DFT results

alpha-Al2O3 in R-3c, rhombohedral, Zr–Hf complex (ZrAl–HfAl), charge -1, spin 1/2, about C1 symmetry, nucleus: Al with 6 O at 1.82 to 1.99 Å, 3.23 Å from the atom with the most spin by HSE06 => quadrupole coupling constant CQ(²⁷Al) -4.44 MHz, asymmetry of the EFG tensor 0.44, Voronoi spin population of the atom 0.007 electrons, Ns↑ − Ns↓ in the atom's PAW sphere 0.002 electrons, d contribution to the site's PAW-sphere spin magnetisation 0.002 electrons